First-principles data

compound	theory	remark	BE(Al 2p3/2) relative to E_vac for interior atoms ~6 Å beneath the surface (single-line experimental calibration) [eV]
hydroxylated α-Al2O3(0001), with 5.1 terminal OH and 5.1 bridging OH per nm²	r2SCAN ΔSCF on r2SCAN+rVV10 geometries	its calibration, in a metal, may not carry over	79.81